First-principles data

Compound	Space group	Case	Functional	Remark	Calculated energy band gap [eV]	experiment
ordered Ba$_{0.5}$Ca$_{0.5}$CuO$_{2}$	Amm2, #38	P = 8 GPa	GGA-PBE	-	0.00	-
ordered Ge$_{1.5}$Si$_{1.5}$N$_{4}$	P$\bar{6}$, #174	biaxially strained by +2.4% in the (0001) plane	PBE0@PBE	-	4.60	-
AsGa$_{2}$BN$_{4}$	Pm, #6	-	optB88-vdW	-	0.48	-
ordered NbS$_{0.5}$Se$_{1.5}$	P3m1, #156	-	vdW-DF-cx	-	0.00	-
ordered SrZr$_{0.5}$Ti$_{0.5}$O$_{3}$	P4/mmm, #123	-	GGA-PBEsol	-	2.27	-
AlB$_{3}$N$_{4}$	P$\bar{6}$m2, #187	-	rVV10	-	3.29	-
AlTaS4	P-6m2	-	PBE+rVV10L	-	0.00	-
α-quartz SiO$_{2}$	-	-	vdW-DF-cx	-	5.81	band gap 8.9 eV (hexagonal, direct)
Mn$_{2}$ScLuO$_{6}$	P$\bar{3}$m1, #164	-	GGA-PBE	-	0.00	-
PbFBr	P4/nmm, #129	-	HSE06@PBE	-	3.42	-
Hf$_{3}$GeO$_{8}$	Cmmm, #65	P = 9 GPa	GGA-PBEsol	-	1.47	-
ZrAlCN	P4/mmm, #123	+1.5% equibiaxial strain in (001), other strain components zero	GGA-PBEsol	-	0.00	-
In4Ga4SSe7	P3m1	+1.5% biaxial strain in the (0001) plane	HSE06@PBE	-	0.89	-
Bi2TeI2	-	sheet	PBE+D3	-	0.00	-
SnHfPb$_{2}$O$_{6}$	P4mm, #99	ordered P4mm structure with 67% unlike-atom pairs	HSE06@PBE	-	3.54	-
ordered WS$_{1.75}$Se$_{0.25}$	Pm, #6	+1% strain along the [010] axis, no transverse cell relaxation	PBE0@PBE	-	1.98	-
GeSc2Se2Te2	R-3m	-	LDA	-	0.00	-
PdPtSe$_{2}$S$_{2}$	-	2D sheet, +1.5% uniaxial strain along the shortest lattice vector	PBEsol+SOC	-	1.14	-
Al$_{4}$Ni$_{3}$	C2/m, #12	[001]–[010] shear strain: +0.75%	GGA-PBEsol	-	0.00	-
Cu$_{5}$Au$_{3}$Sb$_{8}$	P$\bar{3}$m1, #164	-	GGA-PBEsol	-	0.00	-
TlEuSSe	R3m, #160	-	GGA-PBE	-	0.00	-
Ge5SiN8	R-3m	-1.2% uniaxial strain along [1-100]	HSE06@PBE	-	3.33	-
BiSb$_{3}$S$_{6}$	-	2D sheet, ε$_{yy}$ = +2%, other strain components zero, y in-plane and ⊥ shortest lattice vector	PBE0@PBE	-	2.98	-
rock-salt CuO	-	-	r²SCAN	-	0.00	-
MnMgOSe	Pm, #6	+2% equibiaxial strain in (010), other strain components zero	GGA-PBE	-	0.00	-
V$_{5}$B$_{2}$Si T2 phase	-	+2% strain along the [001] axis, no transverse cell relaxation	r²SCAN	-	0.00	-
FePTe3	-	sheet, +4% uniaxial strain in its plane, at right angles to a shortest lattice vector, other dimensions held	LDA	doubtful: the gap is so narrow that the bands may be crossed or inverted	0.02	-
NaCl-type BaTe	-	+3.6% strain along the [001] axis, no transverse cell relaxation	GGA-PBEsol	-	1.47	-
ZnCoOTe	R3m, #160	biaxially strained by -0.5% in the (0001) plane	GGA-PBE	-	0.00	-
ordered Sn$_{0.25}$Ge$_{0.75}$O$_{2}$	C2/m, #12	uniaxial strain ∥ [001]: +1%	HSE06@PBE	-	3.39	-
PtZrS$_{4}$	P2/m, #10	-	GW (G0W0 from PBEsol)	-	1.20	-
Ru$_{2}$C$_{3}$	P6$_{3}$/mmc, #194	-	GGA-PBE	-	0.00	-